Computed values

HfCoAl₂ (P4/mmm, #123), Ta-for-Hf substitution, substituted fraction x = 1/8 by r²SCAN -> lattice parameter a 2.928 Å, c-axis length 6.898 Å, mean distance between the dopant and its 12 nearest neighbours 2.915 Å, relative change in mean atomic volume -0.931 %
ZrTiFe₂ (P4/mmm, #123) by r²SCAN -> lattice parameter a 3.048 Å, c-axis length 6.119 Å
Co2NiCuAl4 (P4mm), Fe substituting for Ni, 1 in 4 by r²SCAN (remark: doubtful) -> lattice parameter a 2.867 Å, c-axis length 11.54 Å, mean distance between the dopant and its 8 nearest neighbours 2.473 Å, relative change in mean atomic volume 0.266 %
BaZn₃Al₄ (P4/mmm, #123), Pb-for-Al substitution, substituted fraction x = 1/16 by r²SCAN -> lattice parameter a 4.421 Å, c-axis length 8.459 Å, mean distance between the dopant and its 9 nearest neighbours 2.991 Å, relative change in mean atomic volume 2.243 %